Computed values

1. Al2As3B in I-4m2, no. 119, +1.5% equibiaxial strain in (001): DSH calculated band gap 1.54 eV
2. AlBa2O6Ta in Fm-3m, no. 225, at p = 2 GPa: DSH calculated band gap 6.42 eV